At the HSE06 + a hydrogenic model with r2SCAN's band mass level, Gd on Zn's site in MgZnSe2 (P-4m2) (an ordered alloy) (remark: the host's gap may be too narrow; this method missed its lab check; 4f levels left out) shows a (+/0) level relative to the valence band maximum of 2.90 eV and a (+/0) level's depth below the conduction band minimum of 0.04 eV.
At the HSE06 level, a Cd dopant on a Ta site in orthorhombic tantalum(V) nitride (8f position, CN = 6 (N), average neighbour distance 2.09 Å) shows a (3+/+) level relative to the valence band maximum of 0.97 eV, a (3+/+) level's depth below the conduction band minimum of 1.30 eV, a (+/0) level relative to the valence band maximum of 1.16 eV and a (+/0) level's depth below the conduction band minimum of 1.11 eV.
At the HSE06 on r2SCAN geometries level, an added Fe atom in organosilicate glass (SiCOH), methyl-to-silicon ratio 2:3 (averaged over cells with only the lowest-energy site of each counted) (remark: not checked against measurements; the glass is a bond-switching model) shows a (2+/+) level relative to the valence band maximum of 2.88 eV, a (+/0) level relative to the valence band maximum of 4.18 eV and a (0/−) level relative to the valence band maximum of 5.94 eV.
According to r2SCAN+rVV10 + spin-orbit coupling, Re adatom on a freestanding 2H-WSe2 monolayer (remark: the same atoms are lower as another defect; such values missed their lab check) has a (+/0) level relative to the valence band maximum of 0.07 eV, a (+/0) level's depth below the conduction band minimum of 1.34 eV, a (+1/0) charge transition level relative to the vacuum level of -5.02 eV, a (0/−) level relative to the valence band maximum of 0.85 eV, a (0/−) level's depth below the conduction band minimum of 0.56 eV and a (0/-1) charge transition level relative to the vacuum level of -4.24 eV.
At the HSE06 level, interstitial Ta in corundum (alumina) (remark: a lower state may be missing; the guest may have taken a host atom's site; spin-orbit coupling matters here, and is left out; less sure for a partly filled d or f shell; an unsure finite-size correction; the host's gap may be too narrow; this method missed its lab check) shows a (5+/4+) level relative to the valence band maximum of 3.13 eV.
At the r2SCAN with HSE06 band edges level, a Ge dopant on a Zn site in MgZn3Se4 (P-43m, #215) (ordered alloy) (remark: the host's gap may be too narrow) shows a (2+/+) level relative to the valence band maximum of 1.05 eV, a (2+/+) level's depth below the conduction band minimum of 1.59 eV, a (+/0) level relative to the valence band maximum of 1.35 eV and a (+/0) level's depth below the conduction band minimum of 1.29 eV.
According to DD-r2SCAN, a Na dopant on an Al site in wurtzite aluminum nitride (overall spin moment 2 μB when the defect charge is +2, 3 μB when it is +1) (remark: the spin is unsure; may be a broken-symmetry spin state) has a (2+/+) level relative to the valence band maximum of 0.65 eV and a (2+/+) level's depth below the conduction band minimum of 6.00 eV.
At the r2SCAN+rVV10 with HSE06 band edges level, a Bi dopant on a Ge site in α-germanium selenide (Pnma, #62) (remark: spin-orbit coupling matters here, and is left out; this method missed its lab check) shows a (+/−) level relative to the valence band maximum of 1.16 eV and a (+/−) level's depth below the conduction band minimum of 0.19 eV.